DFT results

## Ti3Ru4Si (space group P4/mmm, no. 123)
PBEsol results
line resistivity at 8 nm linewidth and 300 K (square cross-section): 46.9 μΩ cm

## Sc2AsTe (space group P63/mmc)
PBEsol results
line resistivity at 8 nm linewidth and 300 K (square cross-section): 28.7 μΩ cm

## Sc3Se2S2 (space group C2/m, no. 12)
PBEsol results
line resistivity at 8 nm linewidth and 300 K (square cross-section): 43.6 μΩ cm

## Sc5Ti3N8 (space group R-3m)
PBEsol results
line resistivity at 8 nm linewidth and 300 K (square cross-section): 29.1 μΩ cm